{"formula": "Li₂V₂Os₂SnPb", "sg": "P4̄m2", "xc": "PET-MAD-S 1.6+D3(BJ) (machine-learned potential)", "LiVOsSn–LiVOsPb mixing energy (F4̄3m endmembers as reference) [meV atom⁻¹]": -2.091}